| formula | symmetry | system | functional | remark | result | expt. |
|---|---|---|---|---|---|---|
| TaWMoRu | F-43m | - | DFT-PBEsol | - | lattice constant a 6.275 angstrom | - |
| FeB-type HfSi | Pnma | (100) surface, 13.7 Å thick layer | DFT-PBE | - | work function φ 2.76 eV | - |
| hexagonal La2O3 | P-3m1 | - | DFT-PBE | doubtful: it includes the strain energy of another functional's geometry | formation energy per atom -3.44 eV per atom | formation enthalpy -1793.7 kJ/mol (A-type hexagonal) |
| tetragonal BP | I-4m2 | neutral P on the B site, 32-atom supercell at +1.6% equibiaxial strain parallel to (001), P-rich growth conditions | DFT (LDA) | doubtful: it includes the strain energy of another functional's geometry | E_form 2.04 eV | - |
| TiSSe | P3m1 | - | vdW-DF2 | - | N(E) within ~0.2 eV of E_F 0.224 states/eV per atom; average Fermi velocity 3.388 10⁵ m/s | - |
| cubic Ta | Im-3m | (111) surface, 8.5 Å thick layer | DFT-PBEsol | - | N(E) within ~0.2 eV of E_F 1.250 states/eV per atom | - |
| rhombohedral PtCu | R-3m | (10-11) surface, 9.2 Å thick layer | DFT (LDA) | - | surface formation energy 2.21 J/m2 | - |
| monoclinic Pb2Bi2Fe2ZrTiO12 | C2 | - | DFT-r2SCAN | not the ground state | mass per unit volume 7.683 g/cm³; mean nearest-neighbour (NN) spacing 1.996 angstrom; lattice constant a 7.744 angstrom; unit-cell parameter b 9.218 angstrom; unit-cell parameter c 7.721 angstrom; conventional-cell β 90.37 ° | - |
| trigonal ordered VS1.5Se0.5 | P3m1 | Br substituting for S (site 3 of 3), 1 of 12 replaced | PBE+D3(BJ) | - | lattice constant a 3.185 angstrom; unit-cell parameter c 11.96 angstrom; mean dopant–neighbour distance over the 3 closest atoms 2.551 angstrom; volume change per atom 1.906 % | - |
| TiS2 | Pca21 | (110) surface, 12.7 Å film | DFT-PBEsol | - | calculated bandgap energy 0.52 eV | bulk TiS2 (CdI2 type, P-3m1): band gap 0.3 eV (single crystal) |
| monoclinic WAs2 | C2/m | (100) surface, 15.8 Å thick layer | DFT-PBE | - | calculated bandgap energy 0.00 eV | - |
| orthorhombic Ta2W | Fmmm | (100) surface, 8.1 Å thick layer | DFT-PBEsol | - | surface formation energy 3.33 J/m2 | - |
| tetragonal ordered Al0.5Ga0.5P | P-4m2 | neutral P on the Al site (site 1 of 2), simulation box of 24 atoms | DFT-PBE | - | mean outward displacement of first-shell atoms from the defect site 0.016 angstrom; largest host-atom relaxation distance 0.035 angstrom | - |
| orthorhombic ThOs2B2 | Fddd | Zr substituting for Th, 1 of 6 replaced | DFT-r2SCAN | - | substitution energy 1.21 eV | - |
| hexagonal TaNb4CN4 | P-6m2 | P substituting for N (next to 6 Nb), 1 of 16 replaced | DFT-PBE | - | lattice constant a 2.999 angstrom; unit-cell parameter c 14.52 angstrom; mean dopant–neighbour distance over the 6 closest atoms 2.363 angstrom; volume change per atom 2.424 % | - |
| cubic MgZnSc4N4F4 | F-43m | - | SevenNet-0 (machine-learned potential) | - | bulk elastic modulus 105 GPa | - |
| Zr3SiO8 | Cmmm | Sb substituting for Zr (site 2 of 2), 1 in 6 | optB88-vdW | doubtful | calculated largest gap near E_F 1.175 eV | - |
| orthorhombic BeGeAsP | I212121 | - | PBE+D3 | - | hole effective mass (harmonic mean over directions) 0.201 m₀ | - |
| trigonal Ga3P2As | P3m1 | (11-20) surface, 7.7 Å thick layer | DFT (LDA) | - | surface formation energy 0.90 J/m2 | - |
| trigonal In3PbAl8 | P-3m1 | - | MACE-MPA-0 (machine-learned potential) | doubtful: it relaxed to a cell whose proportions differ from the given one's by over 8% | Debye temperature from elastic constants 171.1 K | - |
| VS2 | P63/mmc | sheet, 4 layers | DFT (LDA) | - | N(E) within ~0.2 eV of E_F 0.973 states/eV per atom; max. atomic spin moment m_s 0.016 μB | - |
| trigonal In2AlGaSSe3 | P3m1 | Ge substituting for Al, 1 of 4 replaced | PBE+D3(BJ) | - | substitution energy 1.65 eV | - |
| rhombohedral ScGa2AlO6 | R3 | - | MACE-MPA-0 (machine-learned potential) | - | bulk elastic modulus 188 GPa | - |
| PbFCl-type CaHBr | - | two-dimensional (2D) nanosheet, 2L | DFT (LDA) | - | calculated bandgap energy 3.84 eV | - |
| BiInAsSb | R3m | neutral As-on-In antisite, 28-atom cell | DFT-r2SCAN | - | N(E) within ~0.4 eV of E_F 0.500 states/eV per atom | - |
| monoclinic ordered In1.5Al0.5O3 | Cm | - | RPBE | doubtful: it includes the strain energy of another functional's geometry | formation energy per atom -1.61 eV per atom | - |
| P | - | Zn substitutional in a sheet, 1 of 32 replaced | DFT-PBEsol | - | substitution energy 1.27 eV | - |
| TaVC2 | R-3m | (11-20) surface, 9.2 Å film | DFT-PBE | - | work function φ 4.12 eV | - |
| Na2Au3 | - | film with its surfaces parallel to the (100) planes, ≈7 Å thick, Au → Ni substitution at the outermost Au sites | DFT-PBE | - | calculated bandgap energy 0.00 eV | - |
| tetragonal ScNbSi4 | I4/mmm | W substituting for Nb, 1 of 4 replaced | DFT-PBEsol | - | substitution energy 1.46 eV | - |
| orthorhombic B3N2P | Imm2 | (100) surface, 8.3 Å thick layer | DFT (LDA) | - | ionization potential (IP) 6.16 eV | - |
| rhombohedral Ti2CN | R-3m | neutral vacancy on the C sublattice, simulation box of 28 atoms | DFT (LDA) | - | N(E) within ~0.4 eV of E_F 0.316 states/eV per atom | - |